compound  space group  system  theory  remark  result
Pd<sub>2</sub>In<sub>3</sub>  P-3m1, trigonal  Nb<sub>Pd</sub> defect, 16.7% Nb  HSE  -  mean density of states in a window of roughly ±0.4 eV centred on E<sub>F</sub> 0.351 states/eV per atom
Hf<sub>5</sub>Ge<sub>3</sub>  P6<sub>3</sub>/mcm, hexagonal  -  r2SCAN+SOC  -  mean density of states in a window of roughly ±0.4 eV centred on E<sub>F</sub> 0.476 states/eV per atom
Cd<sub>2</sub>TaPd<sub>9</sub>  P4/mmm, tetragonal  -  optPBE-vdW  -  mean density of states in a window of roughly ±0.4 eV centred on E<sub>F</sub> 0.699 states/eV per atom
Hf<sub>6</sub>CuZn<sub>5</sub>  C2/m, monoclinic  neutral V<sub>Zn</sub> defect (site 3 of 3), 24-atom cell  GGA-PBEsol  -  mean density of states in a window of roughly ±0.4 eV centred on E<sub>F</sub> 0.812 states/eV per atom
Sr<sub>3</sub>ZrFe<sub>2</sub>O<sub>9</sub>  P-3m1, trigonal  -  GGA-PBEsol  -  mean density of states in a window of roughly ±0.4 eV centred on E<sub>F</sub> 0.312 states/eV per atom; spin polarization P close to the Fermi level -26.70 %; largest on-site spin moment 2.178 μB
SrMg<sub>2</sub>Rh<sub>2</sub>  I4/mmm, tetragonal  -  DFT-LDA  -  mean density of states in a window of roughly ±0.4 eV centred on E<sub>F</sub> 0.582 states/eV per atom
AgCu<sub>2</sub>SbSe<sub>4</sub>  I-42m, tetragonal  -  HSE12s  -  mean density of states in a window of roughly ±0.4 eV centred on E<sub>F</sub> 0.010 states/eV per atom
Y<sub>4</sub>As<sub>3</sub>Te  P6<sub>3</sub>/mmc, hexagonal  neutral V<sub>As</sub> defect (site 1 of 2), 48-atom cell  r2SCAN+SOC  -  mean density of states in a window of roughly ±0.4 eV centred on E<sub>F</sub> 0.299 states/eV per atom
BaCaMn<sub>2</sub>O<sub>5</sub>  P4/mmm, tetragonal  -  r2SCAN+rVV10  not the ground state  mean density of states in a window of roughly ±0.4 eV centred on E<sub>F</sub> 0.172 states/eV per atom; spin polarization P close to the Fermi level 99.29 %; largest on-site spin moment 3.452 μB
Hf<sub>2</sub>NbMo<sub>3</sub>  R-3m, rhombohedral  -  r²SCAN  -  mean density of states in a window of roughly ±0.4 eV centred on E<sub>F</sub> 0.674 states/eV per atom
Y<sub>2</sub>TaPt<sub>9</sub>  P4/mmm, tetragonal  neutral Ta<sub>Pt</sub> defect (site 4 of 4), 24-atom cell  HSEsol  -  mean density of states in a window of roughly ±0.4 eV centred on E<sub>F</sub> 0.301 states/eV per atom
SrZn<sub>2</sub>Al<sub>6</sub>  P4/mmm, tetragonal  K<sub>Sr</sub> defect, 1 in 4  r²SCAN  -  mean density of states in a window of roughly ±0.4 eV centred on E<sub>F</sub> 0.384 states/eV per atom
CaYNi<sub>2</sub>As<sub>2</sub>  P-3m1, trigonal  Zr<sub>Ca</sub> defect, 1 in 4  GGA-PBEsol  -  mean density of states in a window of roughly ±0.4 eV centred on E<sub>F</sub> 0.499 states/eV per atom
MgTi<sub>2</sub>Rh<sub>3</sub>  P4/mmm, tetragonal  neutral B<sub>i</sub> defect, 24-atom cell  GGA-PBEsol  -  mean density of states in a window of roughly ±0.4 eV centred on E<sub>F</sub> 0.616 states/eV per atom
NbWMn4  F-43m  neutral W-on-Mn antisite, 24-atom cell  r²SCAN  -  mean density of states in a window of roughly ±0.4 eV centred on E<sub>F</sub> 0.973 states/eV per atom; spin polarization P close to the Fermi level 31.71 %; net μ<sub>spin</sub> per cell 24.29 μB; largest on-site spin moment 1.963 μB
PtPd<sub>4</sub>Cu<sub>4</sub>  I4/mmm, tetragonal  neutral V<sub>Cu</sub> defect, 27-atom cell  GGA-PBEsol  -  mean density of states in a window of roughly ±0.4 eV centred on E<sub>F</sub> 1.058 states/eV per atom